- ordered Cs0.25Rb0.75I [Pm-3m]: DFT-PBEsol bulk elastic modulus 11 GPa
- Ru5Pt [R32]: DFT-r2SCAN (remark: without LO-TO splitting) top zone-centre optical mode 242 1/cm
- WRuSi [F-43m]: DFT-PBEsol (remark: doubtful) DOS within ~0.2 eV of EF 0.085 states/eV per atom
- NiAs-type SnCu, pressurized to 2 GPa: vdW-DF-cx (remark: without LO-TO splitting) top zone-centre optical mode 251 1/cm
- LaYO3 [P3m1]: PET-OMAD-S (machine-learned potential) (remark: without LO-TO splitting) top zone-centre optical mode 444 1/cm
- TaMoN [P4/nmm]: PET-OMAD-S (machine-learned potential) bulk elastic modulus 307 GPa
- BN [F-43m], +3% biaxial strain in the (001) plane: DFT-PBEsol energy difference ΔE with respect to the unstrained lattice 27.60 meV/atom, mean in-plane normal stress in the tension-positive convention 23.98 GPa
- ordered In0.5Ga0.5N [R3m], +3.6% [0001] uniaxial strain: PET-OMat-S (machine-learned potential) volume 14 Å3/atom